Calculated properties

| Crystal | Symmetry | System | Theory | Remark | Result |
|---|---|---|---|---|---|
| elementary step WOCl$_{4}$* → WCl$_{4}$* + O* on the Si termination of tetragonal WSi$_{2}$(112) at 5.6 nm⁻² I precoverage | - | lateral cell area: 1.24 nm² | optB88-vdW//rev-vdW-DF2 | the same calculation in rev-vdW-DF2 missed its lab check on clean surfaces' barriers; the surface itself rearranges; the layer rearranges into a higher form than its reference, and a lower one may exist; the layer has a lower arrangement that the search missed; the barrier may be too high, as the path starts above the reactants' lowest state; may include a further rebuilding of the surface | forward activation barrier from the adsorbed reactant 1.14 eV |
| 6-cation-layer free-standing (10$\bar{1}$0) slab of hexagonal wurtzite ZnO (P63mc) | - | 2×1 cell, bare faces, 1 gallium in place of zinc and 1 nitrogen in place of oxygen per 34 Å² cell, dopants in the second cation layer | PBEsol on r²SCAN+rVV10 geometries | not checked against measurements | solution energy (taking up β-Ga2O3 and NH3 and giving off wurtzite ZnO and H2O) 1.116 eV per Ga; ΔE$_{vac}$(doped) − ΔE$_{vac}$(undoped) with ΔE$_{vac}$ taken as dopant-side face minus far face -0.14 eV |
| β-Si$_{3}$N$_{4}$(0001) termination carrying 6.0 NH$_{2}$ + 6.0 NH per nm² | - | O atom (bonded to C and Ti; accepting an H bond from N; one of 4 alike) of intact adsorbed Ti(OMe)4, adsorption density 0.67 nm⁻² | HSE06 ΔSCF on r²SCAN+rVV10 geometries | its lab check passed, but had no case like this | O 1s BE (vs. E$_{vac}$ of the adsorbate-free surface, one-point calibration to experiment) 535.24 eV |
| gaseous HfCl2(OtBu) | - | name: (tert-butoxo)dichlorohafnium | binary-encounter-Bethe (BEB) theory on G0W0 levels//ωB97X-D3(BJ) | not checked against measurements | total ionisation cross section σ$_{ion}$ for 50 eV electrons 23.2 Å²; total ionisation cross section σ$_{ion}$ for 70 eV electrons 24.4 Å²; total ionisation cross section σ$_{ion}$ for 100 eV electrons 23.6 Å²; total ionisation cross section σ$_{ion}$ for 200 eV electrons 18.6 Å²; total ionisation cross section σ$_{ion}$ for 500 eV electrons 10.8 Å²; total ionisation cross section σ$_{ion}$ for 1000 eV electrons 6.55 Å² |
| cubic diamond (C) | - | substitutional Na impurity, net spin moment: 1 μB for charge -2, 0 μB for charge -3 | HISS | an unsure charge correction; such values missed their lab check | vertical optical emission energy, conduction band to defect, charge -2 before capture 0.59 eV; E$_{abs}$ for electron photoemission to the conduction band from q = -3 (vertical) 0.90 eV; vertical optical emission energy, defect to valence band, charge -3 before capture 5.12 eV; vertical absorption energy for exciting a valence band electron to the defect at charge -2 5.42 eV |
| a-InGaZnO (In:Ga:Zn = 4:1:1) | - | O atom (bonded to 2 In, 1 Ga and 1 Zn; to 1 In, 1 Ga and 1 Zn without the defect; 3.96 Å from the defect) at interstitial H (charge +1; as a hydroxyl; nearest metals Ga at 2.3 Å, Ga at 2.6 Å, In at 2.7 Å, Zn at 3.2 Å and In at 3.2 Å) | LAK on r²SCAN geometries | such values missed their lab check; a learned potential made the glass | ¹⁷O quadrupole coupling constant (C_Q) 3.55 MHz |
| amorphous In-Zn oxide (In:Zn = 1:2) | - | O atom (bonded to 4 Zn; 3.12 Å from the defect) at an O vacancy (charge 0; the missing O was bonded to 1 In and 2 Zn; nearest metals Zn at 1.6 Å, Zn at 1.6 Å, In at 1.9 Å, Zn at 3.3 Å and Zn at 3.4 Å) | DFT (r2SCAN) | such values missed their lab check; a learned potential made the glass | ¹⁷O quadrupole coupling constant (C_Q) -3.32 MHz; EFG asymmetry parameter η 0.87 |
| Ga$_{7}$AlAs$_{8}$ | No. 216 | substitutional Si on the Ga site, ordered alloy, Wyckoff position 4a, coordinated by 4 As at an average distance of 2.46 Å | DFT (r2SCAN) | - | Q$_{Bader}$(Si), q = +1 1.18 e |